Calculated properties

Mg₂Sc₂Co (I4/mmm)
functional: HISS
calculated band gap: 0.00 eV

MgAg₃ (I4/mmm)
functional: GGA-PBEsol
ρ_ph(300 K) in the ab plane: 2.896 uOhm cm
phonon contribution to the c-axis resistivity at 300 K: 2.678 uOhm cm
electron-phonon coupling constant λ: 0.176
conduction-electron mean free path at 300 K: 31.68 nm